Simulation summary

Compound & System & Method & Remark & Result \\
\hline
pristine AlN (10-10) facet & C atom (in CH3; bonded to 3 H, and to Al of the surface) of reacted SiMe3(NHSiMe3) (split into C5H16NSi2 (on Al and N) and CH3 (on Al)), coverage = 0.59/nm2 & PBEsol ΔSCF on r²SCAN+rVV10 geometries & its lab check passed, but had no case like this; other products may be lower & E_B(C 1s) (adsorbate-free surface E_vac = 0, calibrated to one experimental line) 287.99 eV \\
bare Si0.5Ge0.5(100), with buckled dimers (p(2×2)) & C atom (bonded to H and 2 C) of intact adsorbed acetylacetone (enol), coverage 0.82 per nm² & r²SCAN ΔSCF on r²SCAN+rVV10 geometries & one random arrangement of the alloy & E_B(C 1s) (adsorbate-free surface E_vac = 0, calibrated to one experimental line) 288.94 eV \\
a-SiO2 (4.1 OH/nm²) & C atom (in C2H8NSi; bonded to 3 H and C) of the adsorbed product of the step O-SiH2(NEt2)* → O-SiH2(NHEt)* + CH2=CH2 (earlier: SiH2(NEt2)2 binds at O-H and loses NEt2 as HNEt2), coverage = 0.69/nm2 & r²SCAN ΔSCF on r²SCAN+rVV10 geometries & its lab check passed, but had no case like this; one small patch, and a learned potential made the glass; the surface is metastable, as it has a lower form; the product may have lower forms & E_B(C 1s) (adsorbate-free surface E_vac = 0, calibrated to one experimental line) 290.14 eV \\
bare β-Si3N4(0001) & C atom (bonded to 3 H and N; C-N 1.48 Å; one of 4 alike) of intact adsorbed ZrCp(NMe2)3, coverage 0.67 per nm² & PBEsol ΔSCF on r²SCAN+rVV10 geometries & its lab check passed, but had no case like this; the surface is metastable, as it has a lower form; partly dissociated, with a bond stretched by over 18% & E_B(C 1s) (adsorbate-free surface E_vac = 0, calibrated to one experimental line) 290.63 eV \\
bare W(110) surface & C atom (in C11H10Co2O5; bonded to O and Co, and to 4 W of the surface) of the adsorbed product of the step CCTBA → CO* + C11H10Co2O5* (CCTBA dissociates at its Co-C bond), coverage = 0.88/nm2 & RPBE ΔSCF on r²SCAN+rVV10 geometries & its lab check passed, but had no case like this; the product may have lower forms & C 1s core-level binding energy relative to E_F (calibrated against one experimental peak) 284.56 eV \\
pristine GaN (10-10) facet & C atom (bonded to 3 H and N; one of 8 alike) of intact adsorbed Ti(NMe2)4, coverage = 1.01/nm2 & HSE06 ΔSCF on r²SCAN+rVV10 geometries & its lab check passed, but had no case like this; partly dissociated, with a bond stretched by over 18% & E_B(C 1s) (adsorbate-free surface E_vac = 0, calibrated to one experimental line) 290.64 eV \\
bare In0.5Ga0.5As(110) & C atom (bonded to O and 2 C, and to As of the surface) of intact adsorbed hexafluoroacetylacetone (enol), coverage 0.69 per nm² & r²SCAN ΔSCF on r²SCAN+rVV10 geometries & its lab check passed, but had no case like this; the alloy is an ordered stand-in & E_B(C 1s) (adsorbate-free surface E_vac = 0, calibrated to one experimental line) 291.56 eV \\
a-Al2O3 (7.2 OH/nm²) & C atom (bonded to 3 H and O) of intact adsorbed Hf(MeCp)2Me(OMe), coverage = 0.45/nm2 & PBEsol ΔSCF on r²SCAN+rVV10 geometries & its lab check passed, but had no case like this; one small patch, and a learned potential made the glass; the surface is metastable, as it has a lower form; a bond of the surface opens & E_B(C 1s) (adsorbate-free surface E_vac = 0, calibrated to one experimental line) 291.33 eV \\
Ge(100)-(2×1), with one OH and one H on each dimer, and every OH on the same side of the row & C atom (in C4H10AlO; bonded to 3 H and Al) of the adsorbed product of the step O-H* + AlMe2(OiPr) → O-AlMe(OiPr)* + CH4, coverage 0.78 per nm² & HSE06 ΔSCF on r²SCAN+rVV10 geometries & its lab check passed, but had no case like this; the product may have lower forms & E_B(C 1s) (adsorbate-free surface E_vac = 0, calibrated to one experimental line) 288.14 eV \\
pristine InP (110) facet & C atom (in C2H6Al; bonded to 3 H and Al; C-Al 1.95 Å) of the adsorbed product of the step AlMe3 → AlMe2* + Me*, coverage = 0.68/nm2 & HSE06 ΔSCF on r²SCAN+rVV10 geometries & its lab check passed, but had no case like this; the product may have lower forms & E_B(C 1s) (adsorbate-free surface E_vac = 0, calibrated to one experimental line) 288.27 eV \\
bare Cu(111) surface & C atom (bonded to 3 H and N; one of 4 alike) of intact adsorbed Zr(NEtMe)4, coverage = 0.67/nm2 & PBEsol ΔSCF on r²SCAN+rVV10 geometries & its lab check passed, but had no case like this & C 1s core-level binding energy relative to E_F (calibrated against one experimental peak) 285.21 eV \\
clean NiSi(010) (Pnma setting, b the shortest axis) & C atom (bonded to H and 2 C) of intact adsorbed CpH, coverage = 0.89/nm2 & RPBE ΔSCF on r²SCAN+rVV10 geometries & its lab check passed, but had no case like this; the thin slab distorts; the surface is metastable, as it has a lower form & C 1s core-level binding energy relative to E_F (calibrated against one experimental peak) 283.99 eV \\
bare diamond(100), with symmetric dimers (2×1) & surface C atom (bonded to 3 C, and to Cl of the adsorbate; 0.1 Å above the adsorbate-free surface's top heavy atom) beside intact adsorbed HfCl4, coverage = 0.99/nm2 & r²SCAN ΔSCF on r²SCAN+rVV10 geometries & its lab check passed, but had no case like this; a lower magnetic state wasn't used & E_B(C 1s) (adsorbate-free surface E_vac = 0, calibrated to one experimental line) 291.81 eV; C 1s chemical shift referenced to the substrate's own C 1s line 0.85 eV; initial-state contribution to the C 1s core-level shift relative to the substrate peak 1.08 eV; relaxation contribution to the C 1s chemical shift with respect to the substrate peak -0.23 eV \\
HfO2(001) (monoclinic, clean surface) & C atom (bonded to 3 F and C; C-F 1.31 to 1.43 Å, C-C 1.54 Å) of intact adsorbed hexafluoroacetylacetone (enol), coverage = 0.95/nm2 & r²SCAN ΔSCF on r²SCAN+rVV10 geometries & its lab check passed, but had no case like this; the surface is metastable, as it has a lower form; at best metastable, as a reacted form is lower; a bond of the surface opens; less sure, as electrons probably drifted into a level that the hole pulls down & E_B(C 1s) (adsorbate-free surface E_vac = 0, calibrated to one experimental line) 298.17 eV \\
hydroxylated wurtzite ZnO(0001), with 5.6 bridging OH per nm² & C atom (in C3H9Si; bonded to 3 H and Si; one of 3 alike) of reacted SiHMe3 (split into C3H9Si (on O) and H (on Zn)), coverage 0.92 per nm² & HSE06 ΔSCF on r²SCAN+rVV10 geometries & its lab check passed, but had no case like this; the slab has an unscreened polarization field; the slab's own field lowers the top's lines by roughly 0.2 eV against the substrate's; other products may be lower & E_B(C 1s) (adsorbate-free surface E_vac = 0, calibrated to one experimental line) 287.22 eV \\
OH-terminated β-Ga2O3(010) with 5.8 terminal and 5.8 bridging hydroxyls per nm² & C atom (in C9H21O3Ti; bonded to 3 H and C; one of 6 alike) of the adsorbed product of the step O-H* + Ti(OiPr)4 → O-Ti(OiPr)3* + iPrOH, coverage = 0.73/nm2 & HSE06 ΔSCF on r²SCAN+rVV10 geometries & its lab check passed, but had no case like this; the product may have lower forms & E_B(C 1s) (adsorbate-free surface E_vac = 0, calibrated to one experimental line) 289.89 eV \\